First-principles data

[rev-vdW-DF2] the reaction Ti(C6H6)2* → Ti(C6H6)* + C6H6* on Si-terminated C54-TiSi2(111) precovered with 8.8 Cl per nm², 1.82 nm² cell (remark: this method missed its lab check on clean surfaces' barriers; the layer has a lower arrangement that the search missed; the barrier may be far too high, as the path may not begin at the reactant's lowest pose; the surface itself rearranges; the layer rearranges into a higher form than its reference, and a lower one may exist; may include a further rebuilding of the surface; DFT didn't follow the whole path; it binds differently on the clean surface; the clean surface's value is doubtful): ΔE_a,app (covered − clean), with gas-phase reference states = -0.63 eV
[harmonic transition-state theory on optB88-vdW//rev-vdW-DF2] reaction AlH3(N(CH3)3)* → AlH3* + N(CH3)3* on Rh(111) precovered with 1.3 hfac per nm², 1.57 nm² cell, hfac: hexafluoroacetylacetonate (remark: the same calculation in rev-vdW-DF2 missed its lab check on clean surfaces' barriers; only an estimate, as no saddle converged; may be too fast, as any rise to the separated fragments isn't counted): log10 γ (reaction probability per gas-phase collision with the surface, no blocking by the layer, 300 °C) = 0.0
[ωB97M-V/SMD//B3LYP-D4] aqueous-phase scission of the cadmium–sulfur bond in Cd(OH)(H2O)2-SH (a molecular model for CdS) by H3PO4, 3 addl. explicit H2O, 1 M etchant, alt. path (not lowest found), ligand association at the metal first (remark: this method missed its lab check; the metal has fewer neighbors than in many solids, so may react far more easily than its film; the metal may hold too few waters; ωB97M-V's barriers on metals are below measured ones): free energy of activation ΔG_act (25 °C, max. rise from reactants or any prior minimum) = 56.8 kJ mol⁻¹
[ωB97X-D3(BJ)] the reactant complex of the gas-phase protolysis Hf(CH3O)I3 + CH3OH → Hf(CH3O)2I2 + HI, singlet: Hf–I distance (bond broken in the reaction) = 2.74 Å, Hf-I Mayer bond order (bond broken by the reaction) = 0.92, H–O distance (bond broken in the reaction) = 0.97 Å, H-O Mayer bond order (bond broken by the reaction) = 0.93, Hf–O separation for the bond created by the reaction = 2.30 Å, Mayer bond order of the Hf–O bond formed in the reaction = 0.33
[DFT (r2SCAN)] non-crystalline In-Zn oxide of metal composition In:Zn = 1:5, O atom (bonded to 4 Zn; 3.46 Å from the defect) at an O vacancy holding one H (charge -1; as H on metal; the missing O was bonded to 2 In and 1 Zn; nearest metals In at 1.7 Å, Zn at 1.8 Å, In at 2.6 Å, Zn at 2.8 Å and In at 3.0 Å) (remark: not checked against measurements; a learned potential made the glass; it may ionize in a larger cell; metals trap two of the electrons, and in HSE06 such forms are almost never as stable as charge +1; without the cell's charged background, about 0.2 eV higher per unit of positive charge; with the core hole its sign may differ): initial-state O 1s core-level shift (CLS) from the mean O binding energy in the defect-free film = -0.38 eV, O 1s binding energy shift in the initial-state approximation, relative to the same atom without the defect = -0.06 eV
[RPBE//rev-vdW-DF2] Al(CH3)2 adsorbed on Al/Sc-terminated Al3Sc(111) precovered with 2.5 (MeCp) per nm², 2.03 nm² cell (remark: the same calculation in rev-vdW-DF2 missed its lab check on clean surfaces; the surface itself rearranges; may include a further rebuilding of the surface; the clean surface's cell may differ in width): adsorption energy difference from the bare surface (positive if weaker) = 1.01 eV
[DFT (r2SCAN)] Cl substituting for Cu at the coincidence interface of Al-terminated θ-CuAl2(001) with Ta-terminated WC-type TaN(0001), substituting on the most open Cu site, one solute atom per 1.08 nm², matched at 3:15 surface cells, rotated by 15°, TaN strained by 0.1% and -3.7% (remark: not checked against measurements; an idealized interface, with no sites tried inside the TaN; the solute relaxes over 1 Å off that site): segregation energy from its most stable form, off the lattice sites beside an empty Cu site, in bulk CuAl2 (negative if bound) = -1.67 eV
[DFT (r2SCAN)] non-crystalline Ga-Zn oxide of metal composition Ga:Zn = 1:5, O atom (bonded to 4 Zn; 3.72 Å from the defect) at an O vacancy (charge 0; the missing O was bonded to 2 Ga and 1 Zn; nearest metals Ga at 1.6 Å, Ga at 1.8 Å, Zn at 2.5 Å, Zn at 3.0 Å and Zn at 3.4 Å) (remark: such values missed their lab check; a learned potential made the glass): ¹⁷O quadrupolar coupling constant C_Q = -1.76 MHz, asymmetry parameter of the nuclear quadrupole interaction = 0.89
[DFT (r2SCAN)] Al3Ni2 (space group P-3m1), Zr diffusion via vacancies, Ni-substitutional, in a pair with V_Ni, rich limits at Δμ_i = 0 or zero vacancy formation energy, whichever is reached first, without other compounds (remark: this method missed its lab check; an upper bound; diffusion in real samples may be far faster): Ni-rich activation energy for diffusion via equilibrium vacancies = 4.18 eV, Al-rich activation energy for diffusion via equilibrium vacancies = 2.58 eV
[PBEsol ΔSCF on r²SCAN+rVV10 geometries] hydroxylated α-cristobalite SiO2(101) (single silanols, 4.9 OH/nm²), C atom (bonded to 3 C and Al; one of 3 alike) of intact adsorbed Al(tBu)3, adsorbate coverage of 0.61 per nm² (remark: its lab check passed, but had no case like this): C 1s core-level binding energy (CLBE, from the surface's pre-adsorption vacuum level, aligned to one measured peak) = 288.75 eV
[HISS] interstitial hydrogen in amorphous indium gallium zinc oxide (In:Ga:Zn = 5:1:6), 162-atom model no. 6, E_F = E_CBM, chemical potential from ½H2 (remark: a learned potential made the glass; not checked against measurements): E_form (q = +1, most stable site) = -0.75 eV
[HSE06 on r²SCAN geometries] amorphous In-Ga oxide (In:Ga = 2:1), O atom (bonded to 2 In and 2 Ga; 2.91 Å from the defect) at an O vacancy holding two H (charge +2; as one H on metal and a hydroxyl; the missing O was bonded to 4 In; nearest metals In at 2.1 Å, In at 2.2 Å, In at 2.5 Å, In at 2.6 Å and Ga at 3.6 Å) (remark: such values missed their lab check; a learned potential made the glass): ¹⁷O quadrupolar coupling constant C_Q = 3.33 MHz
[RPBE] diffusion of Ru along the Σ9 (221)[1-10] symmetric tilt grain boundary of fcc Ir (remark: the same calculation in r2SCAN missed its lab check): total activation energy for diffusion along [1-10] = 2.75 eV, total activation energy for diffusion along [11-4] = 2.90 eV
[r²SCAN molecular dynamics] Mo(110), with half a layer of O in threefold hollows (2×1), one impact of a neutral 50 eV Ar atom, incident along the normal, on a line that passes 0.97 Å from Mo 0.1 Å below the top and 1.70 Å from Mo at the top, slab at 0 K (remark: not checked against measurements; a longer run might end differently; one trajectory, not a mean): number of bonds of the slab remaining broken among retained atoms, after relaxation = 3, newly formed bond count in the slab among the atoms that remain, after relaxation = 3
[DD-r²SCAN] monoclinic O2Zr, Cl_O–Sr_Zr center, charge-state-specific ground-state geometry (remark: not checked against measurements): defect relaxation volume in charge state -2 at E_F = E_VBM = 18.6 Å3, trace of the relaxation volume tensor for q = -2, E_F at the CBM = 18.0 Å3
[PBEsol on r²SCAN geometries] clean TiN(100), one impact of a neutral 5 eV F atom, incidence along the surface normal, lateral distance 1.08 Å to an N at the top and 1.12 Å to a Ti 0.2 Å below the top, slab temperature 0 K, at peak projectile force (remark: not checked against measurements; one trajectory, not a mean): potential energy relative to the slab at rest and the projectile at infinity = 1.45 eV
[DFT (PBEsol)] anatase-type TiO2–SiO2 superlattice with (001) stacking, 2:1 layering, zero stress, C2/c, ideal-anatase axes labelled a ≤ b, monodomain at 0 K, strain held fixed (remark: the same calculation in r2SCAN+rVV10 missed its lab check): average static dielectric constant = 17.3, ε_⊥(ω = 0) normal to the layers = 13.2, static k-value in the a direction = 19.3, static relative permittivity along the b axis = 19.3, static relative permittivity along the c axis = 13.3
[DD-r²SCAN] HfO4Si (space group I41/amd), vanadium-on-Hf substitution, spin magnetic moments of 1 and 2 μB in charge states 0 and -1, respectively: offset ΔQ of the potential energy curve minima for charge states 0 and -1 = 2.50 amu^½ Å, maximum atomic displacement between charge states 0 and -1 = 0.34 Å
[DFT (r2SCAN)] vacant N site near the boundary between HfO2 and GaN(0001), interface 2: N-polar GaN(000-1) against HfO2, site 6.2 Å into GaN with 4 Ga neighbours (remark: one site in one model; a metastable level in HSE06; the same calculation in HSE06 missed its lab check): +3/+2 CTL relative to the GaN VBM = 0.06 eV
[harmonic transition-state theory on r²SCAN+rVV10//rev-vdW-DF2] SiH3N(CH3)2(ads) → SiH2N(CH3)2(ads) + H(ads) on WSi2(112) (tetragonal, Si termination, W precoverage 18.5 nm⁻²), in-plane cell area 1.24 nm² (remark: the same calculation in rev-vdW-DF2 missed its lab check on clean surfaces' barriers; the saddle has no imaginary mode on a rigid slab; the layer is metastable; may be too fast, as any rise to the separated fragments isn't counted): log10 of the probability of reaction per surface impingement from the gas at 300 °C = 0.0
[DFT (r2SCAN)] amorphous-phase Ga2O3, Ga atom (bonded to 4 O; 3.41 Å from the defect) at interstitial H (charge -1; as a hydroxyl; nearest metals Ga at 2.4 Å, Ga at 2.5 Å, Ga at 2.8 Å, Ga at 3.0 Å and Ga at 3.0 Å) (remark: not checked against measurements; a learned potential made the glass; metals trap two of the electrons; includes a lasting rearrangement of the glass; without the cell's charged background, about 0.2 eV higher per unit of positive charge; with the core hole its sign may differ): initial-state Ga 1s core-level shift (CLS) from the mean Ga binding energy in the defect-free film = 0.43 eV, Ga 1s binding energy shift in the initial-state approximation, relative to the same atom without the defect = 0.04 eV
[r²SCAN ΔSCF on r²SCAN+rVV10 geometries] clean (111) surface of copper, surface Cu atom (bonded to 9 Cu, and to N of the adsorbate; 0.2 Å above the adsorbate-free surface's top heavy atom) beside intact adsorbed HNEt2, adsorbate coverage of 1.14 per nm² (remark: its lab check passed, but had no case like this): Cu 2p3/2 binding energy (referenced to the Fermi level, calibrated to one measured line) = 932.47 eV, Cu 2p3/2 chemical shift referenced to the substrate's own Cu 2p3/2 line = -0.33 eV, Cu 2p3/2 core-level shift excluding final-state screening, relative to the same line of the substrate = -0.25 eV, Cu 2p3/2 XPS shift due to final-state effects, measured from the substrate's own peak = -0.08 eV
[rev-vdW-DF2] the reaction 2 HfSi(s) + SiH2Cl2(g) → 3/2 HfSi2(s) + 1/2 HfCl4(g) + H2(g) (remark: this method missed its lab check, putting depositions too far uphill): electronic energy of reaction = -0.73 eV, Gibbs free energy change at 200 °C for gaseous reactants and products each at 1 bar = -1.00 eV, Gibbs free energy change at 300 °C for gaseous reactants and products each at 1 bar = -1.05 eV, Gibbs free energy change at 400 °C for gaseous reactants and products each at 1 bar = -1.10 eV
[PBEsol on HSE06 geometries] bixbyite O3Y2, Ca_Y–V_O center, charge 0, spin 1/2, on the Y site with 6 O at a mean 2.28 Å, about C1 symmetry, nucleus: O with 4 Y at 2.22 to 2.36 Å, 2.22 Å from the atom with the most spin: isotropic ¹⁷O hyperfine constant A_iso = -11.2 MHz, uniaxial hyperfine constant b of the oxygen-17 nucleus (A∥ = a + 2b) = -2.68 MHz, ¹⁷O quadrupole coupling constant = 0.80 MHz, spin density integrated over the atom's Voronoi cell = 0.048 electrons